{"compound": "Ti_3 on TiN(111):NH, with NH in all sites of the next N layer", "system": "energetically lowest form found, including reactive binding to the surface", "method": "r2SCAN+rVV10", "remark": "it reacts with the surface, and a lower structure may well be missing; an idealized termination", "r_min(Ti-Ti) within the cluster [Å]": 2.83, "d_min to surface H [Å]": 1.78, "qB(cluster) [e]": 5.24, "Σm_Hirshfeld over the cluster atoms (spin only) [μB]": 0.0, "metal–support adhesion energy of the whole cluster, with the free cluster held in its adsorbed shape (positive if bound) [eV]": 15.48}
{"compound": "cluster of 6 Ti atoms on adsorbate-free Si(100) in the p(2×2) buckled-dimer reconstruction", "system": "energetically preferred 3D or upright adsorption geometry", "method": "r2SCAN+rVV10", "remark": "an atom lies within the surface", "r_min(Ti-Ti) within the cluster [Å]": 2.49, "d_min to surface Si [Å]": 2.47, "qB(cluster) [e]": 5.06, "Σm_Hirshfeld over the cluster atoms (spin only) [μB]": 3.8, "metal–support adhesion energy of the whole cluster, with the free cluster held in its adsorbed shape (positive if bound) [eV]": 17.76}
{"compound": "a 4-atom Ti cluster on bare GaN(10-10)", "system": "lowest heaped or upright form", "method": "r2SCAN+rVV10", "r_min(Ti-Ti) within the cluster [Å]": 2.50, "d_min to surface N [Å]": 2.02, "qB(cluster) [e]": 2.40, "Σm_Hirshfeld over the cluster atoms (spin only) [μB]": 3.4, "metal–support adhesion energy of the whole cluster, with the free cluster held in its adsorbed shape (positive if bound) [eV]": 8.46}
{"compound": "a 4-atom Ti cluster on Mo(110)", "system": "lowest flat-lying form", "method": "r2SCAN+rVV10", "r_min(Ti-Ti) within the cluster [Å]": 2.82, "d_min to surface Mo [Å]": 2.53, "qB(cluster) [e]": 2.44, "Σm_Hirshfeld over the cluster atoms (spin only) [μB]": 0.0, "metal–support adhesion energy of the whole cluster, with the free cluster held in its adsorbed shape (positive if bound) [eV]": 15.20}
{"compound": "cluster of 6 Ti atoms on the bare ZrN(100) surface", "system": "energetically preferred 3D or upright adsorption geometry", "method": "r2SCAN+rVV10", "r_min(Ti-Ti) within the cluster [Å]": 2.42, "d_min to surface N [Å]": 1.98, "qB(cluster) [e]": 1.43, "Σm_Hirshfeld over the cluster atoms (spin only) [μB]": 2.7, "metal–support adhesion energy of the whole cluster, with the free cluster held in its adsorbed shape (positive if bound) [eV]": 14.72}
{"compound": "cluster of 2 Ti atoms on the bare (0001) surface of α-Al2O3", "system": "minimum-energy surface-parallel geometry", "method": "r2SCAN+rVV10", "r_min(Ti-Ti) within the cluster [Å]": 2.63, "d_min to surface O [Å]": 2.12, "qB(cluster) [e]": 2.03, "Σm_Hirshfeld over the cluster atoms (spin only) [μB]": 3.4, "metal–support adhesion energy of the whole cluster, with the free cluster held in its adsorbed shape (positive if bound) [eV]": 6.04}
{"compound": "Ti_4 cluster on α-cristobalite SiO2(101) with 4.9 single silanols per nm²", "system": "minimum-energy surface-parallel geometry", "method": "r2SCAN+rVV10", "remark": "may include a change of the surface itself; the flat form isn't level", "r_min(Ti-Ti) within the cluster [Å]": 2.42, "d_min to surface O [Å]": 2.05, "qB(cluster) [e]": 1.60, "Σm_Hirshfeld over the cluster atoms (spin only) [μB]": 4.1, "metal–support adhesion energy of the whole cluster, with the free cluster held in its adsorbed shape (positive if bound) [eV]": 3.83}
{"compound": "Ti_5 cluster adsorbed on W(110)", "system": "energetically preferred 3D or upright adsorption geometry", "method": "r2SCAN+rVV10", "r_min(Ti-Ti) within the cluster [Å]": 2.44, "d_min to surface W [Å]": 2.43, "qB(cluster) [e]": 2.74, "Σm_Hirshfeld over the cluster atoms (spin only) [μB]": 3.2, "metal–support adhesion energy of the whole cluster, with the free cluster held in its adsorbed shape (positive if bound) [eV]": 15.90}
{"compound": "Ti_2 on 2D hexagonal BN (monolayer)", "system": "energetically preferred 3D or upright adsorption geometry", "method": "r2SCAN+rVV10", "r_min(Ti-Ti) within the cluster [Å]": 2.48, "d_min to surface N [Å]": 2.41, "qB(cluster) [e]": 0.40, "Σm_Hirshfeld over the cluster atoms (spin only) [μB]": 5.3, "metal–support adhesion energy of the whole cluster, with the free cluster held in its adsorbed shape (positive if bound) [eV]": 0.94}
{"compound": "Ti_5 cluster adsorbed on Cu(111)", "system": "minimum-energy surface-parallel geometry", "method": "r2SCAN+rVV10", "r_min(Ti-Ti) within the cluster [Å]": 2.57, "d_min to surface Cu [Å]": 2.50, "qB(cluster) [e]": 2.88, "Σm_Hirshfeld over the cluster atoms (spin only) [μB]": 0.0, "metal–support adhesion energy of the whole cluster, with the free cluster held in its adsorbed shape (positive if bound) [eV]": 11.83}
{"compound": "a 2-atom Ti cluster on bare θ-TaN(0001), ending in Ta", "system": "lowest flat-lying form", "method": "PBEsol", "r_min(Ti-Ti) within the cluster [Å]": 2.37, "d_min to surface Ta [Å]": 2.55, "qB(cluster) [e]": 0.75, "Σm_Hirshfeld over the cluster atoms (spin only) [μB]": 0.0, "metal–support adhesion energy of the whole cluster, with the free cluster held in its adsorbed shape (positive if bound) [eV]": 8.76}
{"compound": "Ti3 cluster on freestanding monolayer MoS2 with one in 16 top S atoms missing", "system": "energetically preferred 3D or upright adsorption geometry", "method": "r2SCAN+rVV10", "remark": "the heaped form may be barely stable, or a saddle", "r_min(Ti-Ti) within the cluster [Å]": 2.56, "d_min to surface S [Å]": 2.22, "qB(cluster) [e]": 2.08, "Σm_Hirshfeld over the cluster atoms (spin only) [μB]": 3.3, "metal–support adhesion energy of the whole cluster, with the free cluster held in its adsorbed shape (positive if bound) [eV]": 5.28}
{"compound": "Ti_5 cluster adsorbed on Al(111)", "system": "energetically preferred 3D or upright adsorption geometry", "method": "r2SCAN+rVV10", "r_min(Ti-Ti) within the cluster [Å]": 2.54, "d_min to surface Al [Å]": 2.58, "Σm_Hirshfeld over the cluster atoms (spin only) [μB]": 2.6, "metal–support adhesion energy of the whole cluster, with the free cluster held in its adsorbed shape (positive if bound) [eV]": 9.35}